Computed values

Task: estimate the RPBE result for RhPdCu2ZnAl3 in R3m.
Answer: RPBE-calculated hydrogen adsorption energy ΔE_H* -0.14 eV

Q: What does DFT (r2SCAN) give for calcium indium oxide (Ca8In2O11) in C2/m?
A: The V/N is 13.4 A^3/atom.

Q: What does DFT (r2SCAN) give for an intermetallic Pt6ZnAl(113) slab in P4/mmm?
A: The vacuum work function is 5.10 eV.

Q: What does r²SCAN+rVV10 give for copper rhenium chloride (Cu2ReCl6) in R-3?
A: The maximum local magnetic moment is 1.71 μB, the magnetic polarization J is 0.00 T and the E(lowest non-FM order) − E(FM) is -25 meV per magnetic atom.

Q: What does DFT (r2SCAN) give for Ba2CaHfH2O4 in P4/mbm?
A: The V/N is 15.4 A^3/atom.

Q: What does hybrid DFT (HSE06) give for KY2PTe2 in P-3m1?
A: The computed minimum direct energy gap is 1.92 eV and the computed band gap including spin-orbit coupling is 0.50 eV.

Q: What does DFT (r2SCAN) give for Sc3HfZrCN4 in R3m?
A: The V/N is 11.8 A^3/atom.

Task: estimate the r²SCAN+rVV10 result for LiBe2InTe4 in I-42m.
Answer: ρ 5.02 g/cc, E_hull (compound itself excluded from the hull) 45 meV atom⁻¹ and cohesive energy 3.32 eV atom⁻¹